First-principles data

With DFT (PBEsol), we obtain for IrPtNi2Al4 intermetallic [I4mm, tetragonal] an elastic stiffness c33 of 220.1 GPa, an elastic stiffness c44 of 115.9 GPa, a ν_H of 0.357, a speed of sound (longitudinal, polycrystalline) of 5.306 km/s, a polycrystalline transverse sound velocity of 2.505 km/s and a θ_D from the mean sound velocity of 357.5 K.
With DFT (PBEsol), we obtain for Ca4Ag3Bi intermetallic [R-3m, rhombohedral] an elastic stiffness c33 of 55.18 GPa, an elastic stiffness c44 of 18.49 GPa, a ν_H of 0.303, a speed of sound (longitudinal, polycrystalline) of 3.398 km/s, a polycrystalline transverse sound velocity of 1.807 km/s and a θ_D from the mean sound velocity of 204.2 K.
With DFT (PBEsol), we obtain for MgScHf intermetallic [P4/nmm, tetragonal] an elastic stiffness c33 of 87.79 GPa, an elastic stiffness c44 of 56.15 GPa, a ν_H of 0.247, a speed of sound (longitudinal, polycrystalline) of 4.284 km/s, a polycrystalline transverse sound velocity of 2.482 km/s and a θ_D from the mean sound velocity of 291.8 K.
With DFT (PBEsol), we obtain for the mercury phosphide HgP2 [P63/mmc, hexagonal] an elastic stiffness c33 of 24.17 GPa, an elastic stiffness c44 of 5.89 GPa and a ν_H of 0.257.
Calculations on Sc3CuAl2 intermetallic [P4/mmm, tetragonal] with HSE12s yield an elastic stiffness c33 of 108.7 GPa, an elastic stiffness c44 of 81.49 GPa, a ν_H of 0.241, a speed of sound (longitudinal, polycrystalline) of 6.409 km/s, a polycrystalline transverse sound velocity of 3.746 km/s and a θ_D from the mean sound velocity of 464.8 K.
Calculations on SrMgPd4Sn2 intermetallic [R-3m, rhombohedral] with DFT (PBEsol) yield an elastic stiffness c33 of 77.90 GPa, an elastic stiffness c44 of 29.50 GPa, a ν_H of 0.320, a speed of sound (longitudinal, polycrystalline) of 3.852 km/s, a polycrystalline transverse sound velocity of 1.982 km/s and a θ_D from the mean sound velocity of 245.2 K.
Calculations on the aluminum phosphide AlP3 [R-3m, rhombohedral] with DFT (PBEsol) yield an elastic stiffness c33 of 111.9 GPa, an elastic stiffness c44 of 29.87 GPa, a ν_H of 0.277, a speed of sound (longitudinal, polycrystalline) of 6.702 km/s, a polycrystalline transverse sound velocity of 3.720 km/s and a θ_D from the mean sound velocity of 484.3 K.
With DFT (PBEsol), we obtain for the rubidium tungsten chloride RbWCl6 [R-3m, rhombohedral] an elastic stiffness c33 of 29.45 GPa, an elastic stiffness c44 of 5.77 GPa, a ν_H of 0.312, a speed of sound (longitudinal, polycrystalline) of 2.167 km/s, a polycrystalline transverse sound velocity of 1.133 km/s and a θ_D from the mean sound velocity of 124.9 K.
Calculations on the zirconium ruthenium telluride Zr6RuTe2 [P-62m, hexagonal] with HSE06 hybrid DFT yield an elastic stiffness c33 of 193.9 GPa, an elastic stiffness c44 of 81.40 GPa, a ν_H of 0.269, a speed of sound (longitudinal, polycrystalline) of 5.269 km/s, a polycrystalline transverse sound velocity of 2.963 km/s and a θ_D from the mean sound velocity of 353.7 K.
With DFT (PBEsol), we obtain for Ca3Sn [P63/mmc] an elastic stiffness c33 of 72.10 GPa, an elastic stiffness c44 of 24.88 GPa, a ν_H of 0.216, a speed of sound (longitudinal, polycrystalline) of 4.348 km/s, a polycrystalline transverse sound velocity of 2.617 km/s and a θ_D from the mean sound velocity of 277.0 K.
With DFT (PBEsol), we obtain for La5AgIn4 intermetallic [P4/mmm, tetragonal] an elastic stiffness c33 of 72.97 GPa, an elastic stiffness c44 of 35.26 GPa, a ν_H of 0.338, a speed of sound (longitudinal, polycrystalline) of 3.186 km/s, a polycrystalline transverse sound velocity of 1.576 km/s and a θ_D from the mean sound velocity of 172.1 K.
Calculations on In2Ga2BAs5 [R3m] with DFT (PBEsol) yield an elastic stiffness c33 of 150.4 GPa, an elastic stiffness c44 of 32.75 GPa, a ν_H of 0.284, an estimated Vickers hardness (empirical correlation) of 5.124 GPa, a speed of sound (longitudinal, polycrystalline) of 4.540 km/s and a polycrystalline transverse sound velocity of 2.495 km/s.
With DFT (PBEsol), we obtain for Sc3Ru2Ga [P4/mmm] an elastic stiffness c33 of 169.3 GPa, an elastic stiffness c44 of 61.37 GPa, a ν_H of 0.290, a speed of sound (longitudinal, polycrystalline) of 5.544 km/s, a polycrystalline transverse sound velocity of 3.015 km/s and a θ_D from the mean sound velocity of 391.5 K.
Calculations on Sc2Ir3Zn [P-3m1] with DFT (PBEsol) yield an elastic stiffness c33 of 324.8 GPa, an elastic stiffness c44 of 68.11 GPa, a ν_H of 0.322, a speed of sound (longitudinal, polycrystalline) of 4.733 km/s, a polycrystalline transverse sound velocity of 2.424 km/s and a θ_D from the mean sound velocity of 326.4 K.
Calculations on the palladium selenide Pd3Se2 [R32, rhombohedral] with DFT (PBEsol) yield an elastic stiffness c33 of 162.8 GPa, an elastic stiffness c44 of 36.60 GPa, a ν_H of 0.354, a speed of sound (longitudinal, polycrystalline) of 4.236 km/s, a polycrystalline transverse sound velocity of 2.015 km/s and a θ_D from the mean sound velocity of 255.9 K.
With DFT (PBEsol), we obtain for La4N2O [R-3m, rhombohedral] an elastic stiffness c33 of 92.10 GPa, an elastic stiffness c44 of 6.94 GPa and a ν_H of 0.356.
Calculations on TaPt4 intermetallic [I4/m, tetragonal] with DFT (PBEsol) yield an elastic stiffness c33 of 393.0 GPa, an elastic stiffness c44 of 138.5 GPa, a maximum phonon frequency at Γ (simulation cell) of 157.3 cm^-1, a ν_H of 0.336, a speed of sound (longitudinal, polycrystalline) of 4.539 km/s and a polycrystalline transverse sound velocity of 2.258 km/s.
Calculations on LaPt4Au8 intermetallic [I4/mmm, tetragonal] with HSE06 hybrid DFT yield an elastic stiffness c33 of 176.9 GPa, an elastic stiffness c44 of 46.38 GPa and a ν_H of 0.373.
With HSE06 hybrid DFT, we obtain for the aluminum titanium carbide Al4Ti3C6 [R-3m, rhombohedral] an elastic stiffness c33 of 416.7 GPa, an elastic stiffness c44 of 137.2 GPa and a ν_H of 0.227.
With r2SCAN meta-GGA, we obtain for the rubidium yttrium thallium iodide RbYTl2I6 [R3, rhombohedral] an elastic stiffness c33 of 11.64 GPa, an elastic stiffness c44 of 4.90 GPa, a ν_H of 0.393, a speed of sound (longitudinal, polycrystalline) of 1.833 km/s, a polycrystalline transverse sound velocity of 0.770 km/s and a θ_D from the mean sound velocity of 70.93 K.
With DFT (PBEsol), we obtain for Sc3CoZn2 [P4/mmm] an elastic stiffness c33 of 122.3 GPa, an elastic stiffness c44 of 61.81 GPa, a maximum atom-resolved spin moment of 0.645 μ_B, a ν_H of 0.280, a speed of sound (longitudinal, polycrystalline) of 5.452 km/s and a polycrystalline transverse sound velocity of 3.015 km/s.
Calculations on Nb4W3 [R-3m] with DFT (PBEsol) yield an elastic stiffness c33 of 312.8 GPa, an elastic stiffness c44 of 83.24 GPa, a ν_H of 0.370, a speed of sound (longitudinal, polycrystalline) of 5.013 km/s, a polycrystalline transverse sound velocity of 2.274 km/s and a θ_D from the mean sound velocity of 299.5 K.
With r2SCAN meta-GGA, we obtain for Ir8Co [I4/mmm] an elastic stiffness c33 of 605.1 GPa, an elastic stiffness c44 of 261.8 GPa, a ν_H of 0.245, a speed of sound (longitudinal, polycrystalline) of 5.585 km/s, a polycrystalline transverse sound velocity of 3.245 km/s and a θ_D from the mean sound velocity of 446.9 K.
Calculations on the strontium molybdenum fluoride SrMoF6 [R-3, rhombohedral] with DFT (PBEsol) yield an elastic stiffness c33 of 50.29 GPa, an elastic stiffness c44 of 41.41 GPa, a maximum atom-resolved spin moment of 1.234 μ_B and a ν_H of 0.314.
Calculations on Ti3WCu2 [P4/mmm] with HSE06 hybrid DFT yield an elastic stiffness c33 of 162.8 GPa, an elastic stiffness c44 of 67.01 GPa and a ν_H of 0.355.
With DFT (PBEsol), we obtain for Co2CuSn4 intermetallic [R-3m, rhombohedral] an elastic stiffness c33 of 180.7 GPa, an elastic stiffness c44 of 64.55 GPa, a ν_H of 0.306, a speed of sound (longitudinal, polycrystalline) of 4.533 km/s, a polycrystalline transverse sound velocity of 2.398 km/s and a θ_D from the mean sound velocity of 304.1 K.
With DFT (PBEsol), we obtain for BaInTeO6 [P312] an elastic stiffness c33 of 81.93 GPa, an elastic stiffness c44 of 31.04 GPa, a ν_H of 0.327, a speed of sound (longitudinal, polycrystalline) of 4.671 km/s, a polycrystalline transverse sound velocity of 2.371 km/s and a θ_D from the mean sound velocity of 313.0 K.
With DFT (PBEsol), we obtain for CuAg3Al3 intermetallic [R3, rhombohedral] an elastic stiffness c33 of 193.2 GPa, an elastic stiffness c44 of 28.30 GPa, a maximum phonon frequency at Γ (simulation cell) of 290.8 cm^-1, a mixing energy relative to Ag4Al3 and Cu4Al3 in the R3 structure of 16.69 meV atom⁻¹, a ν_H of 0.365 and a speed of sound (longitudinal, polycrystalline) of 4.615 km/s.
With DFT (PBEsol), we obtain for the titanium tungsten nitride TiWN [I41md, tetragonal] an elastic stiffness c33 of 352.4 GPa, an elastic stiffness c44 of 114.0 GPa, a ν_H of 0.292, a speed of sound (longitudinal, polycrystalline) of 6.182 km/s, a polycrystalline transverse sound velocity of 3.350 km/s and a θ_D from the mean sound velocity of 489.9 K.
With DFT (PBEsol), we obtain for Ba2CuZn [P63/mmc] an elastic stiffness c33 of 17.78 GPa, an elastic stiffness c44 of 4.73 GPa, a ν_H of 0.321, a speed of sound (longitudinal, polycrystalline) of 2.290 km/s, a polycrystalline transverse sound velocity of 1.176 km/s and a θ_D from the mean sound velocity of 119.5 K.
Calculations on the barium calcium silver arsenide BaCaAg2As2 [P-3m1, trigonal] with vdW-DF2 yield an elastic stiffness c33 of 57.37 GPa, an elastic stiffness c44 of 18.43 GPa and a ν_H of 0.290.
With DFT (PBEsol), we obtain for VZn3Ga3 intermetallic [R-3m, rhombohedral] an elastic stiffness c33 of 187.1 GPa, an elastic stiffness c44 of 53.22 GPa, a ν_H of 0.246, a speed of sound (longitudinal, polycrystalline) of 5.213 km/s, a polycrystalline transverse sound velocity of 3.025 km/s and a θ_D from the mean sound velocity of 402.2 K.